## low-density a-InGaZnO4 (ρ = 4.75 g/cm³), O atom (bonded to 1 In, 1 Ga and 1 Zn; 2.90 Å from the defect) at an O vacancy holding two H (charge +2; as one H on metal and a hydroxyl; the missing O was bonded to 2 In and 1 Ga; nearest metals Ga at 1.7 Å, In at 2.0 Å, In at 2.3 Å, In at 3.6 Å and Zn at 4.6 Å)
LAK on r2SCAN geometries results
remark: such values missed their lab check; a learned potential made the glass; the sign means little, as η is near 1
¹⁷O QCC (C_Q): -4.65 MHz

## amorphous InGaZnO_x (In/Ga/Zn molar ratio 1/3/2), O atom (bonded to 2 Ga and 1 Zn; 2.62 Å from the defect) at an O vacancy (charge 0; the missing O was bonded to 1 In, 1 Ga and 2 Zn; nearest metals Ga at 1.4 Å, Zn at 1.4 Å, In at 2.5 Å, Zn at 2.7 Å and Zn at 3.4 Å)
HSE06 on r2SCAN geometries results
remark: such values missed their lab check; a learned potential made the glass
¹⁷O QCC (C_Q): 4.42 MHz

## amorphous indium-zinc oxide (1:1 In:Zn), O atom (bonded to 4 Zn; 2.42 Å from the defect) at interstitial H (charge -1; as H on metal; nearest metals In at 1.8 Å, Zn at 1.9 Å, In at 2.5 Å, In at 2.8 Å and Zn at 2.8 Å)
LAK on r2SCAN geometries results
remark: such values missed their lab check; a learned potential made the glass; usually not the lowest form at this charge
¹⁷O QCC (C_Q): 2.48 MHz

## amorphous InGaZnO_x (In/Ga/Zn molar ratio 2/1/1), O atom (bonded to 2 Ga and 1 Zn; 3.96 Å from the defect) at an O vacancy (charge +2; the missing O was bonded to 4 In; nearest metals In at 2.1 Å, In at 2.2 Å, In at 2.6 Å, In at 2.9 Å and In at 3.5 Å)
LAK on r2SCAN geometries results
remark: such values missed their lab check; a learned potential made the glass
¹⁷O QCC (C_Q): 3.55 MHz

## amorphous InGaZnO_x (In/Ga/Zn molar ratio 2/1/2), O atom (bonded to 3 In and 1 Zn; 2.54 Å from the defect) at an O vacancy holding two H (charge 0; as two H on metals; the missing O was bonded to 2 In and 2 Zn; nearest metals In at 2.2 Å, In at 2.2 Å, Zn at 2.6 Å, Zn at 3.1 Å and In at 3.7 Å)
DFT-r2SCAN results
remark: such values missed their lab check; a learned potential made the glass
¹⁷O QCC (C_Q): 1.59 MHz
asymmetry parameter of the nuclear quadrupole interaction: 0.28

## amorphous InGaZnO_x (In/Ga/Zn molar ratio 5/1/3), O atom (bonded to 3 In at 2.05 to 2.12 Å), defect-free quenched configuration #3
HSE06 on r2SCAN geometries results
remark: such values missed their lab check; a learned potential made the glass
¹⁷O QCC (C_Q): 4.83 MHz

## amorphous InGaZnO_x (In/Ga/Zn molar ratio 3/1/2), O atom (bonded to 1 In, 1 Ga and 1 Zn at 1.83 to 2.21 Å), defect-free quenched configuration #1
HSE06 on r2SCAN geometries results
remark: such values missed their lab check; a learned potential made the glass
¹⁷O QCC (C_Q): 3.30 MHz

## amorphous indium-gallium oxide (1:1 In:Ga), O atom (bonded to 4 In; 3.32 Å from the defect) at interstitial H (charge +1; as a hydroxyl; nearest metals Ga at 2.5 Å, Ga at 2.7 Å, In at 2.7 Å, In at 2.7 Å and Ga at 2.8 Å)
LAK on r2SCAN geometries results
remark: such values missed their lab check; a learned potential made the glass
¹⁷O QCC (C_Q): 1.61 MHz

## amorphous In-Ga-Zn oxide (In:Ga:Zn = 2:3:1), O atom (bonded to 1 In, 1 Ga and 1 Zn; 2.86 Å from the defect) at an O vacancy holding two H (charge +2; as one H on metal and a hydroxyl; the missing O was bonded to 2 In, 1 Ga and 1 Zn; nearest metals Ga at 1.8 Å, In at 2.2 Å, Zn at 2.5 Å, In at 2.5 Å and In at 3.6 Å)
HSE06 on r2SCAN geometries results
remark: such values missed their lab check; a learned potential made the glass
¹⁷O QCC (C_Q): 5.40 MHz

## amorphous InGaZnO_x (In/Ga/Zn molar ratio 4/1/1), O atom (bonded to 3 In and 1 Zn at 1.99 to 2.28 Å), defect-free quenched configuration #3
LAK on r2SCAN geometries results
remark: such values missed their lab check; a learned potential made the glass
¹⁷O QCC (C_Q): -0.92 MHz

## amorphous Ga2O3, O atom (bonded to 4 Ga; to 3 Ga without the defect; 2.63 Å from the defect) at an O vacancy holding one H (charge -1; as H on metal; the missing O was bonded to 3 Ga; nearest metals Ga at 1.6 Å, Ga at 1.6 Å, Ga at 2.1 Å, Ga at 3.3 Å and Ga at 3.4 Å)
HSE06 on r2SCAN geometries results
remark: such values missed their lab check; a learned potential made the glass; metals trap two of the electrons, and in HSE06 such forms are almost never as stable as charge +1
¹⁷O QCC (C_Q): -3.27 MHz

## amorphous InGaZnO_x (In/Ga/Zn molar ratio 2/1/3), O atom (bonded to 1 In, 1 Ga and 2 Zn; to 1 Ga and 2 Zn without the defect; 3.71 Å from the defect) at an O vacancy (charge +2; the missing O was bonded to 1 In, 1 Ga and 2 Zn; nearest metals Zn at 1.8 Å, In at 2.1 Å, Zn at 2.5 Å, Ga at 2.7 Å and Zn at 3.1 Å)
LAK on r2SCAN geometries results
remark: such values missed their lab check; a learned potential made the glass; includes a lasting rearrangement of the glass
¹⁷O QCC (C_Q): -1.88 MHz

## amorphous InGaZnO_x (In/Ga/Zn molar ratio 1/1/2), O atom (bonded to 2 In and 1 Zn; 3.49 Å from the defect) at an O vacancy holding one H (charge -1; as H on metal; the missing O was bonded to 1 In, 1 Ga and 2 Zn; nearest metals In at 1.7 Å, In at 2.1 Å, Zn at 2.2 Å, Ga at 2.7 Å and Zn at 3.2 Å)
LAK on r2SCAN geometries results
remark: such values missed their lab check; a learned potential made the glass; metals trap two of the electrons, and in HSE06 such forms are almost never as stable as charge +1; includes a lasting rearrangement of the glass
¹⁷O QCC (C_Q): 2.65 MHz